First-principles data

barium iridium oxide (Ba2IrO4) in I4/mmm, (001) biaxial strain, ε = -2%
functional: PET-OMat-S (machine-learned potential)
total energy per atom referenced to zero strain: 10.61 meV atom⁻¹
half-trace of the in-plane stress tensor (compression negative): -5.713 GPa

VWCN in P3m1, [1-100] axis strained uniaxially by +0.8%
functional: MACE-MPA-0 (machine-learned potential)
total energy per atom referenced to zero strain: 0.519 meV atom⁻¹
stress along the uniaxial loading direction (positive for tension): 2.164 GPa

CaIn2SiO6 in Cc, -1.2% biaxial strain in the (001) plane
functional: r2SCAN meta-GGA
total energy per atom referenced to zero strain: 2.368 meV atom⁻¹
half-trace of the in-plane stress tensor (compression negative): -2.145 GPa

Cu2NbVO6 in R3, -1.5% uniaxial strain along [0001]
functional: r2SCAN meta-GGA
total energy per atom referenced to zero strain: 1.248 meV atom⁻¹
stress along the uniaxial loading direction (positive for tension): -2.236 GPa

intermetallic Ta3W2Mo3 in Imm2, (010) biaxial strain, ε = -0.5%
functional: EAM (force field)
total energy per atom referenced to zero strain: 1.040 meV atom⁻¹
half-trace of the in-plane stress tensor (compression negative): -2.050 GPa

RuO4 in C2/c, +2% biaxial strain in the (001) plane
functional: r2SCAN+rVV10
total energy per atom referenced to zero strain: 0.645 meV atom⁻¹
half-trace of the in-plane stress tensor (compression negative): 0.688 GPa

CuS2C2O6F6 in P-1, -0.5% uniaxial strain along [010]
functional: SevenNet-0+D3(BJ) (machine-learned potential)
total energy per atom referenced to zero strain: 0.025 meV atom⁻¹
stress along the uniaxial loading direction (positive for tension): -0.131 GPa

CuSiO3 in Pmma, -2.4% biaxial strain in the (001) plane
functional: PET-OMat-S+D3(BJ) (machine-learned potential)
remark: not the ground state
total energy per atom referenced to zero strain: 6.959 meV atom⁻¹
half-trace of the in-plane stress tensor (compression negative): -4.052 GPa

KNbO3 in Amm2, +4.5% shear strain between [001] and [100]
functional: r2SCAN-L
total energy per atom referenced to zero strain: 6.758 meV atom⁻¹
τ_shear: 3.810 GPa

intermetallic Fe3Ni2 in P4/mmm, [100] axis strained uniaxially by -0.8%
functional: MACE-MPA-0 (machine-learned potential)
total energy per atom referenced to zero strain: 0.556 meV atom⁻¹
stress along the uniaxial loading direction (positive for tension): -1.971 GPa

indium aluminum phosphide (InAlP2) in P-4m2, [001] axis strained uniaxially by +2%
functional: MACE-MPA-0 (machine-learned potential)
total energy per atom referenced to zero strain: 1.967 meV atom⁻¹
stress along the uniaxial loading direction (positive for tension): 1.337 GPa

Cs2K4I5Br in Amm2, +1.8% [001]/[010] shear strain
functional: PET-OMat-S+D3(BJ) (machine-learned potential)
total energy per atom referenced to zero strain: 0.104 meV atom⁻¹
τ_shear: 0.042 GPa

In2AlTeSe2 in Cm, ε_biax = -3% in the (001) plane, all other strains zero
functional: PET-OMAD-S+D3(BJ) (machine-learned potential)
total energy per atom referenced to zero strain: 16.03 meV atom⁻¹
half-trace of the in-plane stress tensor (compression negative): -3.288 GPa

intermetallic Sc5CoGa4 in P4/mmm, (001) biaxial strain, ε = -2%
functional: SevenNet-0 (machine-learned potential)
total energy per atom referenced to zero strain: 1.263 meV atom⁻¹
half-trace of the in-plane stress tensor (compression negative): -0.310 GPa

intermetallic SrLa2Cu3Ag3 in P-62m, [11-20] axis strained uniaxially by -1.6%
functional: PET-MAD-S 1.6 (machine-learned potential)
total energy per atom referenced to zero strain: 0.938 meV atom⁻¹
stress along the uniaxial loading direction (positive for tension): -0.779 GPa

CsRbNaYCl6 in F-43m, -1.6% biaxial strain in the (001) plane
functional: r2SCAN meta-GGA
total energy per atom referenced to zero strain: 3.373 meV atom⁻¹
half-trace of the in-plane stress tensor (compression negative): -0.950 GPa